DFT results

Calculations on the reaction C5H4N* + H2O → pyridine + OH* at a full inhibitor layer of pyridine (bound by pyridine → C5H4N* + ½ H2; 4.2 per nm²) on bare Pt(111) (1.67 nm² cell) with r2SCAN+rVV10 yield a dTS(H–C) of the bond formed in the reaction of 1.23 angstrom, an O–H separation at the saddle point for the bond that breaks of 1.52 angstrom, a C–Pt separation at the saddle point for the bond that breaks of 2.15 angstrom, a N–Pt separation at the saddle point for the bond that breaks of 2.06 angstrom, a lower bound on the magnitude of the imaginary vibrational frequency at the transition state of 523 1/cm and a ΔE_ZPE of the transition state with respect to the isolated reactants of -0.06 eV.

With r2SCAN+rVV10, we obtain for the reaction Mo(PhEt)(PhEt·H)* + H2 → MoH(PhEt)* + PhEt·H2 on β-Si3N4(0001) with 6.0 OH and 6.0 NH per nm², carrying the product of O-H* + Mo(PhEt)2 → O-Mo(PhEt)(PhEt·H)* (1.50 nm² cell) (remark: the reference surface relaxed to a lower form; the slab has a lower form; the surface rearranged as it relaxed) a dTS(H–C) of the bond formed in the reaction of 1.53 angstrom, a dTS(Mo–H) of the bond formed in the reaction of 1.68 angstrom, a transition-state distance of the cleaved H-H bond of 1.93 angstrom, a Mo–C separation at the saddle point for the bond that breaks of 2.26 angstrom, a lower bound on the magnitude of the imaginary vibrational frequency at the transition state of 626 1/cm and a ΔE_ZPE of the transition state with respect to the isolated reactants of 0.07 eV.